Computed values

1. a-Ga-Zn-O (cation ratio Ga:Zn = 2:1), Ga atom (bonded to 4 O; 2.99 Å from the defect) at an O vacancy holding one H (charge -1; as H on metal; the missing O was bonded to 2 Ga and 1 Zn; nearest metals Zn at 1.8 Å, Ga at 1.8 Å, Ga at 2.4 Å, Ga at 3.0 Å and Ga at 3.2 Å): HSE06 on r2SCAN geometries (remark: such values missed their lab check; a learned potential made the glass; it may ionize in a larger cell; metals trap two of the electrons) ⁷¹Ga quadrupole coupling constant (C_Q) 14.4 MHz
2. a-Ga-Zn-O (cation ratio Ga:Zn = 1:1), O atom (bonded to 2 Ga and 2 Zn at 1.85 to 2.40 Å), quenched structure 5, no defects: r2SCAN with semicore states (remark: such values missed their lab check; a learned potential made the glass; the sign means little, as η is near 1) oxygen-17 quadrupolar coupling C_Q 3.94 MHz
3. YF3(010), reaction YBr2* + F* → Y vacancy + YFBr2(g) at a top Y atom (originally bonded to 8 F), 1.66 nm² cell: rev-vdW-DF2//r2SCAN+rVV10 (remark: not checked against measurements) desorption energy of the etching product 5.42 eV
4. amorphous phase of GeS2, one H2O molecule, at the transition state in the bottleneck of one simulation cell, centered 2.45 Å from the nearest atom of the unperturbed glass, shortest contact H···S 2.22 Å: r2SCAN+rVV10 (remark: a learned potential made the glass) ω_harm of the guest (highest mode, fixed host) 3730 cm^-1, rigid-host harmonic frequency ω of guest mode 2 (in descending order of frequency) 3570 cm^-1, 3rd highest harmonic normal-mode frequency of the gas species with the glass network fixed 1590 cm^-1, 4th highest guest harmonic frequency in the frozen-host approximation 490 cm^-1, 5th highest guest harmonic frequency in the frozen-host approximation 390 cm^-1, 6th highest guest harmonic frequency in the frozen-host approximation 340 cm^-1
5. bare Re(0001) substrate, ordered monolayer of the thiol C6H6S (R-SH → RS* + ½ H2, R = phenyl), packing density 3.81 molecules/nm², 2 per supercell: rev-vdW-DF2 (remark: not checked against measurements; a ring has leant over, and binds through its carbons) per-molecule reaction energy ΔEr (from the uncoated surface and gaseous reactant, ΔEr < 0 favorable) -2.51 eV, grafting energy per unit area from the vapour onto the ungrafted surface (negative = favourable) -9.6 eV/nm²
6. complex-formation step [Ga(C2H3O2)2(H2O)4]⁺ + C2H3O2⁻ → [Ga(C2H3O2)3(H2O)3] + H2O in aqueous medium, ligand, in any protonation state: acetate: ωB97M-V/SMD//B3LYP-D4 with 12 explicit outer waters (remark: this method missed its lab check; the method's mean absolute error on like measurements is 2.5 log units) log10 of the stability constant at 25 °C 2.2, standard reaction free energy ΔG° at 25 °C -12.7 kJ mol⁻¹
7. [V(H2O)6]³⁺(aq) + C2H4O7P2⁴⁻(aq) ⇌ [V(C2H5O7P2)(OH)(H2O)3]⁻(aq) + 2 H2O, ligand, in any protonation state: 1-hydroxyethane-1,1-diphosphonate: PBE0-D3(BJ)/SMD//B3LYP-D4 with 12 explicit outer waters (remark: the same calculation in ωB97M-V/SMD missed its lab check; the method's mean absolute error on like measurements is 3.3 log units) log10 of the stability constant at 25 °C 20.6
8. alpha-Al2O3 (space group R-3c), Ga on Al's site next to Zn on Al's site, charge +1, spin 1, about C1 symmetry, nucleus: O with 3 Al at 1.88 to 1.98 Å and 1 Zn at 2.04 Å, 2.63 Å from the atom with the most spin: HSE06 (remark: HSE06, which gave the structure, may spread the hole too far) p contribution to the site's PAW-sphere spin magnetisation 0.193 electrons
9. zinc-blende InP (space group F-43m), C on P's site next to a vacancy of P, charge 0: r2SCAN (remark: such values missed their lab check, which had only other elements; one k-point can split like atoms by about 0.3 eV) In 3d binding energy shift relative to defect-free bulk in the initial-state approximation (single atom 1.6 Å from the defect centre) 0.30 eV, In 3d binding energy shift relative to defect-free bulk in the initial-state approximation (single atom 3.0 Å from the defect centre) -0.23 eV, initial-state In 3d core-level binding-energy shift relative to the perfect crystal (single atom 3.1 Å from the defect center, lower value of the 2 inequivalent sites at that distance) -0.16 eV, In 3d BE shift vs. defect-free bulk in the initial-state approximation (single atom 3.1 Å from the defect centre, higher-valued of 2 environments at this distance) 0.44 eV, P 2p binding energy shift relative to defect-free bulk in the initial-state approximation (single atom 3.4 Å from the defect centre) 0.06 eV, In 3d binding energy shift relative to defect-free bulk in the initial-state approximation (single atom 3.5 Å from the defect centre) 0.66 eV
10. zinc-blende aluminum phosphide (space group #216), Mg_i center, N_defect = 1e20 cm^-3, charge state +2, free-carrier scattering omitted: r2SCAN + T-matrix and Boltzmann transport (remark: this method missed its lab check on dopants that give free carriers; the defect's scattering is probably a little low) κL (300 K, boundary MFP 20 nm) 10.5 W/(m·K), κL (300 K, boundary MFP 100 nm) 21.8 W/(m·K), κL (300 K, boundary MFP 1000 nm) 41.5 W/(m·K)
11. Al on Si's site near the interface of pseudomorphic Si0.75Ge0.25 on Si(001), 2.1 Å into the Si0.75Ge0.25 from interface 1, at a site bonded to 4 Si, Fermi level at the VBM of Si0.75Ge0.25, against fcc Al and Si: HISS (remark: one site in one model; a hybrid's energy for a metal is a doubtful reference; not checked against measurements) formation energy of the defect with charge q = -1 1.22 eV
12. pristine TiN(100), one impact of a neutral 25 eV Kr atom, at normal incidence, lateral offsets 1.08 Å from N at the top and 1.12 Å from Ti 0.2 Å down from the top, surface at 0 K, at F_max on the projectile: r2SCAN (remark: not checked against measurements; one trajectory, not a mean) PE vs. resting slab + distant projectile 12.11 eV